First-principles data

amorphous In-Ga oxide (In:Ga = 3:1), In atom (neighbours O at 2.17, 2.24, 2.24, 2.24 and 2.31 Å; nearest metal Ga at 2.96 Å; 1.95 Å from the defect) with the most spin in its sphere at an O vacancy with one H 3.2 Å away (charge 0; as H on metal; the missing O was bonded to 4 In; the metals nearest to the vacant site are In at 1.9 Å, In at 2.0 Å, In at 2.4 Å, In at 3.8 Å and In at 3.8 Å) by LAK on r²SCAN geometries (remark: not checked against measurements; a learned potential made the glass; it may ionize in a larger cell; the isotropic part lacks core polarization; this form is never the stable one in HSE06) => isotropic hyperfine constant A_iso of ¹¹⁵In 4155 MHz, A_min(¹¹⁵In) (hyperfine principal value of smallest magnitude) 4080 MHz, intermediate-magnitude principal value of the ¹¹⁵In hyperfine tensor 4082 MHz, principal value of A(¹¹⁵In) with the largest magnitude 4302 MHz
amorphous In-Zn oxide (In:Zn = 5:1), metal with the most spin at an O vacancy holding one H (charge 0; with one electron trapped on metals) by HSE06 on r²SCAN geometries (remark: not checked against measurements; a learned potential made the glass; this method's Ga and In couplings were 30 to 70% too small in two measured radicals; the isotropic part lacks core polarization; such forms are almost never the stable ones; most sites may ionize in a larger cell; some sites ionize in HSE06; some sites have a separate and much higher structure than the next lower charge's) => isotropic hyperfine coupling constant of ¹¹⁵In, mean over 7 sites where the atom is In 3013 MHz, ¹¹⁵In contact hyperfine constant (min over sites where that atom is In, N = 7) 1282 MHz, ¹¹⁵In isotropic hyperfine constant A_iso (highest of the 7 sites at which that atom is In) 4424 MHz, site-to-site 1σ variation in the isotropic hyperfine coupling of ¹¹⁵In over the 7 sites where that is In 1172 MHz
InGaZnO4 (amorphous, low density, 4.75 g/cm³), In atom (neighbours O at 2.02, 2.11, 2.16 and 2.30 Å; H at 2.37 Å; nearest metal Zn at 2.80 Å; 2.32 Å from the defect) at an O vacancy holding one H (charge 0; as H on metal; the missing O was bonded to 3 In; nearest metals In at 2.2 Å, In at 2.3 Å, In at 2.4 Å, Zn at 3.2 Å and In at 3.7 Å) by DFT (r2SCAN) (remark: not checked against measurements; a learned potential made the glass; it may ionize in a larger cell; this method's Ga and In couplings were 30 to 70% too small in two measured radicals; the isotropic part lacks core polarization; this form is never the stable one in HSE06) => isotropic hyperfine constant A_iso of ¹¹⁵In 448 MHz, A_min(¹¹⁵In) (hyperfine principal value of smallest magnitude) 406 MHz, intermediate-magnitude principal value of the ¹¹⁵In hyperfine tensor 412 MHz, principal value of A(¹¹⁵In) with the largest magnitude 526 MHz
In-Ga-Zn oxide (amorphous, 2:1:1 metal atomic ratio), In atom (neighbours O at 2.11, 2.11, 2.11, 2.16 and 2.17 Å; nearest metal In at 3.06 Å; 4.85 Å from the defect) at an O vacancy with one H 2.0 Å away (charge 0; as H on metal; the missing O was bonded to 2 In and 2 Zn; the metals nearest to the vacant site are In at 2.1 Å, In at 2.2 Å, Zn at 2.2 Å, Zn at 2.4 Å and Zn at 3.4 Å) by HSE06 on r²SCAN geometries (remark: not checked against measurements; a learned potential made the glass; it may ionize in a larger cell; this method's Ga and In couplings were 30 to 70% too small in two measured radicals; the isotropic part lacks core polarization; this form is never the stable one in HSE06) => isotropic hyperfine constant A_iso of ¹¹⁵In 100 MHz, A_min(¹¹⁵In) (hyperfine principal value of smallest magnitude) 98.0 MHz, intermediate-magnitude principal value of the ¹¹⁵In hyperfine tensor 98.0 MHz, principal value of A(¹¹⁵In) with the largest magnitude 103 MHz
In-Ga-Zn oxide (amorphous, 1:3:2 metal atomic ratio), In atom (neighbours O at 2.07, 2.13, 2.16, 2.17 and 2.22 Å; nearest metal Ga at 2.97 Å; 5.39 Å from the defect) at an O vacancy with one H 3.9 Å away (charge 0; as H on metal; the missing O was bonded to 2 Ga and 1 Zn; the metals nearest to the vacant site are Zn at 1.4 Å, Ga at 1.9 Å, Ga at 2.3 Å, Zn at 3.1 Å and Zn at 3.7 Å) by HSE06 on r²SCAN geometries (remark: not checked against measurements; a learned potential made the glass; this method's Ga and In couplings were 30 to 70% too small in two measured radicals; the isotropic part lacks core polarization; this form is never the stable one in HSE06) => isotropic hyperfine constant A_iso of ¹¹⁵In 35.7 MHz, A_min(¹¹⁵In) (hyperfine principal value of smallest magnitude) 33.4 MHz, intermediate-magnitude principal value of the ¹¹⁵In hyperfine tensor 33.5 MHz, principal value of A(¹¹⁵In) with the largest magnitude 40.3 MHz
In-Ga-Zn oxide (amorphous, 1:3:6 metal atomic ratio), In atom (neighbours O at 2.09, 2.09, 2.16, 2.24, 2.24 and 2.29 Å; nearest metal Ga at 3.02 Å; 4.97 Å from the defect) at an O vacancy with one H 2.3 Å away (charge 0; as H on metal; the missing O was bonded to 1 Ga and 2 Zn; the metals nearest to the vacant site are Ga at 1.7 Å, Zn at 1.8 Å, Zn at 2.2 Å, Zn at 2.6 Å and Ga at 3.2 Å) by HSE06 on r²SCAN geometries (remark: not checked against measurements; a learned potential made the glass; this method's Ga and In couplings were 30 to 70% too small in two measured radicals; the isotropic part lacks core polarization; this form is never the stable one in HSE06) => isotropic hyperfine constant A_iso of ¹¹⁵In 87.0 MHz, A_min(¹¹⁵In) (hyperfine principal value of smallest magnitude) 84.0 MHz, intermediate-magnitude principal value of the ¹¹⁵In hyperfine tensor 84.0 MHz, principal value of A(¹¹⁵In) with the largest magnitude 92.0 MHz
amorphous In-Ga-Zn oxide (In:Ga:Zn = 10:1:1), In atom (neighbours O at 1.98, 1.99, 2.08 and 2.10 Å; nearest metal In at 3.20 Å; 5.45 Å from the defect) at an O vacancy holding one H (charge 0; as H on metal; the missing O was bonded to 2 In and 1 Ga; nearest metals Ga at 2.1 Å, In at 2.4 Å, In at 2.8 Å, In at 3.2 Å and In at 3.5 Å) by HSE06 on r²SCAN geometries (remark: not checked against measurements; a learned potential made the glass; it may ionize in a larger cell; this method's Ga and In couplings were 30 to 70% too small in two measured radicals; the isotropic part lacks core polarization; this form is never the stable one in HSE06) => isotropic hyperfine constant A_iso of ¹¹⁵In 105 MHz, A_min(¹¹⁵In) (hyperfine principal value of smallest magnitude) 102 MHz, intermediate-magnitude principal value of the ¹¹⁵In hyperfine tensor 103 MHz, principal value of A(¹¹⁵In) with the largest magnitude 110 MHz
amorphous In-Ga-Zn oxide (In:Ga:Zn = 4:2:3), In atom (neighbours O at 2.05, 2.06, 2.12, 2.22 and 2.22 Å; nearest metal Zn at 3.11 Å; 2.44 Å from the defect) at an O vacancy with one H 2.8 Å away (charge 0; as H on metal; the missing O was bonded to 2 In and 1 Ga; the metals nearest to the vacant site are Ga at 1.8 Å, Ga at 2.3 Å, In at 2.4 Å, Zn at 2.5 Å and In at 2.9 Å) by LAK on r²SCAN geometries (remark: not checked against measurements; a learned potential made the glass; it may ionize in a larger cell; the isotropic part lacks core polarization; this form is never the stable one in HSE06) => isotropic hyperfine constant A_iso of ¹¹⁵In -46.4 MHz, A_min(¹¹⁵In) (hyperfine principal value of smallest magnitude) -43.2 MHz, intermediate-magnitude principal value of the ¹¹⁵In hyperfine tensor -47.0 MHz, principal value of A(¹¹⁵In) with the largest magnitude -48.9 MHz
amorphous In-Ga-Zn oxide (In:Ga:Zn = 1:4:1), In atom (neighbours O at 2.08, 2.12, 2.29 and 2.33 Å; nearest metal Ga at 3.09 Å; 3.02 Å from the defect) with the most spin in its sphere at an O vacancy holding one H (charge 0; as H on metal; the missing O was bonded to 1 In and 2 Ga; nearest metals Ga at 1.7 Å, Ga at 2.1 Å, In at 3.0 Å, Ga at 3.2 Å and Ga at 3.3 Å) by HSE06 on r²SCAN geometries (remark: not checked against measurements; a learned potential made the glass; it may ionize in a larger cell; this method's Ga and In couplings were 30 to 70% too small in two measured radicals; the isotropic part lacks core polarization; this form is never the stable one in HSE06) => isotropic hyperfine constant A_iso of ¹¹⁵In 7671 MHz, A_min(¹¹⁵In) (hyperfine principal value of smallest magnitude) 7587 MHz, intermediate-magnitude principal value of the ¹¹⁵In hyperfine tensor 7593 MHz, principal value of A(¹¹⁵In) with the largest magnitude 7833 MHz
In-Ga-O in the amorphous phase (In:Ga at. ratio 1:5), In atom (neighbours O at 2.11, 2.14, 2.16 and 2.19 Å; H at 2.33 Å; nearest metal Ga at 2.85 Å; 2.17 Å from the defect) with the most spin in its sphere at an O vacancy with one H 2.8 Å away (charge 0; as H on metal; the missing O was bonded to 1 In and 2 Ga; the metals nearest to the vacant site are Ga at 2.1 Å, In at 2.2 Å, Ga at 2.6 Å, In at 2.8 Å and Ga at 3.2 Å) by LAK on r²SCAN geometries (remark: not checked against measurements; a learned potential made the glass; the isotropic part lacks core polarization; this form is never the stable one in HSE06) => isotropic hyperfine constant A_iso of ¹¹⁵In 4615 MHz, A_min(¹¹⁵In) (hyperfine principal value of smallest magnitude) 4531 MHz, intermediate-magnitude principal value of the ¹¹⁵In hyperfine tensor 4537 MHz, principal value of A(¹¹⁵In) with the largest magnitude 4776 MHz
In-Ga-Zn oxide (amorphous, 1:2:1 metal atomic ratio), In atom (neighbours O at 2.08, 2.20, 2.23 and 2.31 Å; nearest metal Ga at 2.91 Å; 1.47 Å from the defect) with the most spin in its sphere at an O vacancy with one H 3.8 Å away (charge 0; as H on metal; the missing O was bonded to 1 In and 2 Ga; the metals nearest to the vacant site are In at 1.5 Å, Ga at 1.8 Å, Zn at 2.3 Å, Ga at 2.8 Å and Zn at 3.7 Å) by DFT (r2SCAN) (remark: not checked against measurements; a learned potential made the glass; this method's Ga and In couplings were 30 to 70% too small in two measured radicals; the isotropic part lacks core polarization; this form is never the stable one in HSE06) => isotropic hyperfine constant A_iso of ¹¹⁵In 3006 MHz, A_min(¹¹⁵In) (hyperfine principal value of smallest magnitude) 2925 MHz, intermediate-magnitude principal value of the ¹¹⁵In hyperfine tensor 2931 MHz, principal value of A(¹¹⁵In) with the largest magnitude 3162 MHz
a-In2O3, In atom (neighbours O at 2.04, 2.10, 2.10 and 2.32 Å; nearest metal In at 3.16 Å; 1.62 Å from the defect) at an O vacancy with one H 3.3 Å away (charge 0; as H on metal; the missing O was bonded to 3 In; the metals nearest to the vacant site are In at 1.6 Å, In at 2.1 Å, In at 2.4 Å, In at 3.1 Å and In at 3.8 Å) by HSE06 on r²SCAN geometries (remark: not checked against measurements; a learned potential made the glass; this method's Ga and In couplings were 30 to 70% too small in two measured radicals; the isotropic part lacks core polarization; this form is never the stable one in HSE06) => isotropic hyperfine constant A_iso of ¹¹⁵In 1355 MHz, A_min(¹¹⁵In) (hyperfine principal value of smallest magnitude) 1301 MHz, intermediate-magnitude principal value of the ¹¹⁵In hyperfine tensor 1306 MHz, principal value of A(¹¹⁵In) with the largest magnitude 1458 MHz
In-Ga-O in the amorphous phase (In:Ga at. ratio 1:2), In atom (neighbours O at 2.10, 2.11, 2.12, 2.13, 2.21 and 2.40 Å; nearest metal Ga at 3.13 Å; 4.81 Å from the defect) at an O vacancy (charge +1; the missing O was bonded to 1 In and 2 Ga; nearest metals Ga at 1.6 Å, In at 1.8 Å, Ga at 2.6 Å, Ga at 3.3 Å and In at 3.4 Å) by LAK on r²SCAN geometries (remark: not checked against measurements; a learned potential made the glass; the isotropic part lacks core polarization; this form is never the stable one in HSE06) => isotropic hyperfine constant A_iso of ¹¹⁵In 56.0 MHz, A_min(¹¹⁵In) (hyperfine principal value of smallest magnitude) 52.7 MHz, intermediate-magnitude principal value of the ¹¹⁵In hyperfine tensor 53.0 MHz, principal value of A(¹¹⁵In) with the largest magnitude 62.3 MHz